{"formula": "disodium tungstate (Na₂WO₄)", "sg": "Fd-3m, no. 227", "xc": "r2SCAN meta-GGA", "magnetization M [μ_B/atom]": 0.00}
{"formula": "hafnium tantalum germanide Hf₂TaGe₂", "sg": "P4/mbm, no. 127", "xc": "r2SCAN meta-GGA", "magnetization M [μ_B/atom]": 0.00}
{"formula": "magnesium zinc sulfide Mg₂ZnS₃", "sg": "Cmc2₁, no. 36", "xc": "r2SCAN+rVV10", "magnetization M [μ_B/atom]": 0.00}
{"formula": "Zn2Fe3CrO8", "sg": "R-3m", "xc": "r2SCAN+U", "magnetization M [μ_B/atom]": 0.86}
{"formula": "copper manganese gallium sulfide CuMnGaS₃", "sg": "Cm, no. 8", "xc": "r2SCAN meta-GGA", "magnetization M [μ_B/atom]": 0.00}
{"formula": "calcium copper silicide Ca₂Cu₃Si₅", "sg": "Ibam, no. 72", "xc": "r2SCAN meta-GGA", "magnetization M [μ_B/atom]": 0.00}
{"formula": "Ni-Ir compound Ni₃Ir₈", "sg": "C2/m, no. 12", "xc": "r2SCAN meta-GGA", "remark": "the magnetic order is undecided", "magnetization M [μ_B/atom]": 0.26}
{"formula": "lanthanum chromium oxide (LaCrO₃)", "sg": "Pnma, no. 62", "xc": "r2SCAN+U", "magnetization M [μ_B/atom]": 0.00}
{"formula": "Hf-Ti-Ru compound HfTiRu₂", "sg": "P4/mmm, no. 123", "xc": "r2SCAN meta-GGA", "magnetization M [μ_B/atom]": 0.00}
{"formula": "Tl₂BiSbTe₄", "sg": "P2/m, no. 10", "xc": "r2SCAN+rVV10", "magnetization M [μ_B/atom]": 0.00}
{"formula": "Fe2WO6", "sg": "P42/mnm", "xc": "r2SCAN+U", "magnetization M [μ_B/atom]": 0.00}
{"formula": "iron cobalt germanide Fe₂Co₂Ge", "sg": "R-3m, no. 166", "xc": "r2SCAN meta-GGA", "magnetization M [μ_B/atom]": 1.72}
{"formula": "perovskite lanthanum yttrium oxide", "xc": "r2SCAN meta-GGA", "magnetization M [μ_B/atom]": 0.00}
{"formula": "Bi₂Ge₂Se₅", "sg": "P-3m1, no. 164", "xc": "vdW-DF-cx", "magnetization M [μ_B/atom]": 0.00}
{"formula": "Fe2GaSi", "sg": "P4/mmm", "xc": "r2SCAN meta-GGA", "remark": "the magnetic order is undecided", "magnetization M [μ_B/atom]": 0.07}
{"formula": "K₂ZrGe₂O₇", "sg": "C2/c, no. 15", "xc": "r2SCAN meta-GGA", "magnetization M [μ_B/atom]": 0.00}